DFT results

compound & space group & system & theory & remark & result \\
\hline
bare anatase TiO2(101) & - & C atom (in C5HF6O2; bonded to 3 F and C; one of 2 alike) of reacted hexafluoroacetylacetone (enol) (split into C5HF6O2 (on Ti) and H (on O)), coverage 0.86 per nm² & r²SCAN on r²SCAN+rVV10 geometries & other products may be lower & ground-state QTAIM charge of C 1.88 e; Bader charge of C with the core hole (hole charge included) 0.93 e; extra electrons in the adsorbate's Bader volumes with the core hole relative to the ground state (overestimate of charge transfer) 0.13 \\
bare Ru(0001) & - & reaction Al(iBu)3 → C12H26Al* + H* (by C-H scission; Al(iBu)3 = triisobutylaluminium), 1.57 nm² cell, gas at 10 Pa & transition-state theory on rev-vdW-DF2//r²SCAN+rVV10 & this method missed its lab check on sticking probabilities; a lower path may exist; with estimated vibrations & log10 of the rate constant from the adsorbed state in s⁻¹ at 250 °C 10.1 \\
gaseous tris(ethylcyclopentadienyl)yttrium (Y(EtCp)3) & - & C atom (bonded to H, 2 C and Y; C-C 1.41 to 1.42 Å, C-Y 2.65 Å; one of 6 alike), molecule in vacuo & r²SCAN on r²SCAN+rVV10 geometries & - & ground-state QTAIM charge of C -0.16 e; Bader charge of C with the core hole (hole charge included) -1.29 e; highest minus lowest initial-state C 1s core-level shift (CLS) among like atoms 0.07 eV \\
bare W(110) & - & reaction Mo(NtBu)2(NMe2)2 → Mo(NtBu)2(NMe2)* + NMe2* (Mo(NtBu)2(NMe2)2 = bis(tert-butylimido)bis(dimethylamido)molybdenum) at a full inhibitor layer of pyridine (bound by pyridine → C5H4N* + ½ H2; 4.7 per nm²), 1.48 nm² cell, gas at 10 Pa & transition-state theory on optB88-vdW//r²SCAN+rVV10 & not checked against measurements; a structure isn't fully relaxed; from a constrained structure, not a true saddle; with estimated vibrations & log10 of the rate constant from the adsorbed state in s⁻¹ at 250 °C -62.9 \\
CF2 adsorbed on Si(100)-(2×1), with one H on each dimer atom & - & coverage 0.85 per nm², reacted: CHF2 (with H from the surface, on Si) & rev-vdW-DF2//r²SCAN+rVV10 & not checked against measurements; other products may be lower & reactive adsorption energy from the gas (negative if exothermic) -2.62 eV \\
amorphous In-Ga-Zn oxide (In:Ga:Zn = 3:1:2) & - & In atom (neighbours O at 2.11, 2.14, 2.15, 2.27 and 2.53 Å; H at 1.87 Å; nearest metal Zn at 2.95 Å; 1.87 Å from the defect) at an O vacancy holding one H (charge 0; as H on metal; the missing O was bonded to 2 In, 1 Ga and 1 Zn; nearest metals Zn at 1.9 Å, Ga at 2.0 Å, In at 2.1 Å, In at 2.2 Å and Ga at 3.7 Å) & r2SCAN & not checked against measurements; a learned potential made the glass; it may ionize in a larger cell; this method's Ga and In couplings were 30 to 70% too small in two measured radicals; the isotropic part lacks core polarization; this form is never the stable one in HSE06 & isotropic hyperfine constant A_iso of ¹¹⁵In 288 MHz; principal ¹¹⁵In hyperfine coupling constant of least magnitude 276 MHz; principal value of A(¹¹⁵In) with the second-largest magnitude 277 MHz; A_max(¹¹⁵In) (hyperfine principal value of largest magnitude) 312 MHz \\
the gas-phase dissociation TaClBr⁻ → TaBr + Cl⁻ & - & - & ωB97M-V//ωB97X-D3(BJ) & not checked against measurements; includes a large, rough spin-orbit shift; a ground state's spin is unsure & ΔE_diss(0 K) 3.10 eV \\
alpha-TeO2 & P41212 & Sn on Te's site, with the pure elements as reservoirs & r²SCAN with HSE06 band edges & not checked against measurements & defect formation energy at mid-gap -0.56 eV; stable charge state q at midgap EF 0.00 e \\
a Si dangling bond (backed by one Ge, one O and one Si) near the interface of HfO2/SiO2 on Si0.5Ge0.5(001) strained to Si & - & 0.4 Å into the Si0.5Ge0.5 from interface 4, the lower (001) face of Si0.5Ge0.5 against SiO2, total charge 0, reaction: Si• + H2 → Si-H + H & r²SCAN+rVV10 & one path at one site in one model; the released atom ends up bonded, not free; the same calculation in HSE06 missed its lab check & barrier for the forward reaction 1.00 eV \\
beta-Si3N4 & P63/m & interstitial C, in its lowest form at each charge & HSE06 & not checked against measurements & relaxation volume in charge state -1 with the Fermi level at the valence band maximum 4.7 Å^3; relaxation volume ΔV_rel of the -1 charge state, Fermi energy at the conduction band edge 2.5 Å^3 \\
added Co atom in a-TiO2 & - & charge state +2, averaged over the lowest-energy site in each cell & r2SCAN & a learned potential made the glass & Bader charge of Co 1.42 e; total spin moment M_tot 3 μ_B \\
gaseous C5H5 (SMILES [C]1=CC=CC1) & - & - & ωB97M-V//ωB97X-D3(BJ) & not checked against measurements; a ground state's spin is unsure & adiabatic ionisation potential (AIP) 8.22 eV \\
gaseous YCl3(NH3) & - & name: amminetrichloroyttrium & ωB97X-D3(BJ) & - & net atomic charge of yttrium in the Hirshfeld scheme 0.67 e; Hirshfeld partial charge on each chlorine atom -0.32 e; q_Hirshfeld(NH3) 0.30 e \\
hydroxylated α-cristobalite SiO2(101) (single silanols, 4.9 OH/nm²) & - & band of the bend of CH bonded to two C and Hf (mixed with the C-C stretch of CH bonded to two C and Hf; the 4th highest in wavenumber of 6 such; 2 modes per cell) at the reacting site after the step O-H* + HfCp(NMe2)3 → O-Hf(C5H5)(NMe2)2* + HNMe2, 1.6 nm² supercell & rev-vdW-DF2 & not checked against measurements; the product may have lower forms & out-of-plane IR intensity per cell 0.3 km/mol \\
sapphire (Al2O3) & - & O-site P, charge state +5, off-site P (interstitial–vacancy-like), free-carrier scattering neglected, defect concentration 1×10²⁰ cm⁻³, directionally averaged & PBEsol (partly with r²SCAN force constants) + T-matrix and Boltzmann transport & the same calculation in r2SCAN missed its lab check on dopants that give free carriers; the defect's scattering is probably a little low & loss of lattice thermal conductivity (LTC) at 300 K 40 %; excess thermal resistivity at 300 K 18 m K/kW \\
MoSi2 (molybdenum silicide) & I4/mmm, no. 139 & freestanding 0.59-nm-thick (101)-oriented thin film, 6 atomic layers thick, terminated on each side by Si 0.99 Å above the next Mo plane before relaxation, ordered top-side O adsorption at 7.4×10¹⁴ atoms/cm², [010] transport at 300 K & PBEsol on rescaled r²SCAN geometries & not checked against measurements & Sharvin conductance per unit width 5.07 G₀/nm; ballistic conductance per unit cross-sectional area 0.665 ×10¹⁵ S/m²; ratio of ballistic conductance per cross-sectional area to that of the bulk 5.65; CRTA conductivity divided by the bulk value at identical τ 2.80; ballistic conductance normalised by that of the bare film for the same transport direction 0.989 \\
product complex of the gas-phase abstraction Co(tmeda)Cl2 + SiH3 → Co(tmeda)Cl + SiH3Cl & - & triplet; tmeda: tetramethylethylenediamine & r²SCAN-D4//ωB97X-D3(BJ) & not checked against measurements; spin-contaminated & ΔH(298 K) relative to separated reactants -140.3 kJ mol⁻¹ \\
gas-phase electron-impact dissociative ionization SiFCl2I + e⁻ → Cl⁺ + SiFClI + 2e⁻ & - & - & ωB97M-V//ωB97X-D3(BJ) & not checked against measurements & thermodynamic energy threshold E_thr at 0 K 17.71 eV \\
adsorbate-free Mo(110) & - & surface Mo atom (bonded to H and 10 Mo, and to C of the adsorbate; level with the adsorbate-free surface's top heavy atom; one of 2 alike) beside intact adsorbed RuCp2, surface coverage 0.89 nm⁻² & r²SCAN ΔSCF on r²SCAN+rVV10 geometries & its lab check passed, but had no case like this; partly dissociated, with a bond stretched by over 18% & Fermi-referenced Mo 3d5/2 XPS binding energy calibrated to a single measured peak 227.68 eV; Mo 3d5/2 binding energy shift relative to the substrate peak -0.22 eV; Mo 3d5/2 core-level shift excluding final-state screening, relative to the same line of the substrate -0.13 eV; Mo 3d5/2 XPS shift due to final-state effects, measured from the substrate's own peak -0.09 eV \\
adsorbed SiHI on Si-terminated NbSi2(10-12) & - & - & RPBE//rev-vdW-DF2 & the same calculation in rev-vdW-DF2 missed its lab check & formation energy E_f with respect to gaseous SiH4, HI and H2 -1.08 eV \\
V_O in a-In-Ga-Zn-O (In:Ga:Zn = 2:1:2) & - & averaged over 3 O sites, each coordinated by 1 In, 1 Ga and 1 Zn & HSE06 & a learned potential made the glass; not checked against measurements & lowest single-hop vacancy migration barrier, charge +2 0.95 eV \\
Cu(hfac)(cod) adsorbed on Cu(111) & - & cod: 1,5-cyclooctadiene, hfac: hexafluoroacetylacetonate & detailed balance with unit sticking on r²SCAN+rVV10//rev-vdW-DF2 & the same calculation in rev-vdW-DF2 missed its lab check on binding energies; some starts fell apart, so it may be short-lived & common logarithm of the desorption rate coefficient k_des in s⁻¹ at 200 °C 3.2; common logarithm of the desorption rate coefficient k_des in s⁻¹ at 300 °C 5.7; common logarithm of the desorption rate coefficient k_des in s⁻¹ at 400 °C 7.5 \\
an isolated pair of neutral C and P atoms & - & lowest electronic state found, spin-unrestricted & scalar-relativistic r²SCAN & - & net unpaired electron count at an internuclear distance of 1.3 Å 1; net unpaired electron count at an internuclear distance of 1.4 Å 1 \\
amorphous In-Ga-Zn-O (In:Ga:Zn = 5:1:3) & - & In atom (bonded to 6 O; 2.79 Å from the defect) at interstitial H (charge +1; as a hydroxyl; nearest metals Zn at 2.4 Å, In at 2.5 Å, In at 2.8 Å, In at 3.0 Å and In at 3.1 Å) & r2SCAN & such values missed their lab check, which had only other elements; a learned potential made the glass & indium-115 quadrupolar coupling C_Q 190 MHz; η (EFG) 0.21 \\
hydroxylated cubic bixbyite Y2O3(111) with 3.1 bridging OH groups per nm² & - & reaction O-H* + HfCl4 → O-HfCl3* + HCl (first ligand exchange), surface cell area 1.94 nm² & ωB97M-V//r²SCAN+rVV10 & not checked against measurements & E_ads before reaction (negative = bound) -3.83 eV \\
amorphous In-Ga-Zn-O (In:Ga:Zn = 2:1:1) & - & interstitial H (charge 0; as H on metal; nearest metals Ga at 1.9 Å, Zn at 2.6 Å, Ga at 2.7 Å, Ga at 2.8 Å and In at 2.9 Å) & HSE06 on r²SCAN geometries & not checked against measurements; a learned potential made the glass; this form is never the stable one in HSE06 & standard deviation of the full EPR spectrum due to In, Ga and H hyperfine splittings 23.1 mT; standard deviation of the full EPR spectrum due to In, Ga and H hyperfine splittings excluding the largest-contributing nucleus 10.1 mT; participation ratio (PR) of the spin density as a fraction of a roughly 170-atom cell 0.023 \\
single Ti atom adsorbed on clean TiC(100) & - & - & r²SCAN+rVV10 & - & minimum adatom–C distance at the TS of the lowest-barrier hop 1.87 Å; height above the topmost atom of the clean surface at the saddle point of the lowest-barrier hop 1.88 Å; Bader charge at the saddle point of the lowest-barrier hop 0.86 e; magnitude of the adatom's Hirshfeld spin moment at the transition state of the lowest-barrier hop 1.63 μ_B \\
the aqueous cleavage of the Si-O bond of SiF3-OB(OH)2 (a cluster model of borosilicate glass) by H3PO4 & - & 3 further explicit waters, etchant at 1 mol/L, associative path & ωB97M-V/SMD//B3LYP-D4 & this method missed its lab check & ΔE(IM3, adduct) relative to separated reactants -63.0 kJ mol⁻¹; electronic energy of the 4th TS (H is transferred) minus the sum of the electronic energies of the isolated reactants -49.7 kJ mol⁻¹; electronic energy of the adduct formed as the fourth intermediate, taking the reactants at infinite separation as zero -49.6 kJ mol⁻¹; electronic energy of the fifth transition state relative to the separated reactants (Si-O breaks and H transfer) -45.3 kJ/mol; electronic energy of the product complex relative to the isolated reactants -54.1 kJ mol⁻¹ \\
bare RuAl(110) & - & surface Ru atom (bonded to H, 6 Al and 4 Ru; level with the adsorbate-free surface's top heavy atom; one of 2 alike) beside intact adsorbed Ti(NMe2)4, coverage 1.00 per nm² & PBEsol ΔSCF on r²SCAN+rVV10 geometries & its lab check passed, but had no case like this & Ru 3d5/2 binding energy shift relative to the substrate peak -0.12 eV \\
amorphous Ga-Zn oxide (Ga:Zn = 1:5) & - & Zn atom (bonded to 4 O at 1.93 to 2.22 Å), defect-free, quenched sample 2 & r²SCAN with semicore states & such values missed their lab check; a learned potential made the glass & ⁶⁷Zn C_Q 25.4 MHz \\
zinc-blende GeSi & F-43m & La on Si's site & r²SCAN with HSE06 band edges & not converged with the cell's size; a charge may not be stable; this method missed its lab check on levels & ZPL (h⁺ capture at q = -1) 0.60 eV \\
4H-SiC & - & Si-site Ge adjacent to a C-site vacancy, 4H polytype, charge -1, spin 1/2, on the hexagonal site of C and the hexagonal site of Si, about C1 symmetry, nucleus: Si with 4 C at 1.88 to 1.90 Å, 3.09 Å from the atom with the most spin & HSE06 & the isotropic part lacks core polarization & ²⁹Si A-tensor principal component of least magnitude -28.6 MHz; ²⁹Si A-tensor principal component of second-largest magnitude -29.5 MHz; largest-magnitude principal value of the ²⁹Si hyperfine tensor -38.4 MHz \\